Calculated properties

When the F-decorated V_S near the interface between amorphous Al2O3 and monolayer MoS2 (1.5 Å into the monolayer MoS2 from interface 1) is calculated with HISS (remark: one site in one model; shallow levels aren't counted), the stable charge with the Fermi level at the VBM of monolayer MoS2 is 1 e and the stable charge with the Fermi level at the CBM of monolayer MoS2 is -1 e.
We ran HISS on an S vacancy near the interface of a-SiO2 on ML MoS2 (1.5 Å into the monolayer MoS2 from interface 1, at a site bonded to 3 Mo) (remark: one site in one model; shallow levels aren't counted; a nearby site is lower; a lower state of another sort isn't counted; includes a wider rearrangement of the stack; a broken-symmetry spin state) and found that its stable charge with the Fermi level at the VBM of monolayer MoS2 is 0.00 e and its stable charge with the Fermi level at the CBM of monolayer MoS2 is -2 e.
We ran r²SCAN+rVV10 on a Mo vacancy near the interface of amorphous HfO2 on monolayer MoS2 (3.0 Å into the monolayer MoS2 from interface 1, at a site bonded to 6 S) (remark: one site in one model; shallow levels aren't counted; includes a wider rearrangement of the stack; the carrier is trapped on other atoms nearby) and found that its stable charge with the Fermi level at the VBM of monolayer MoS2 is 4 e and its stable charge with the Fermi level at the CBM of monolayer MoS2 is -2 e.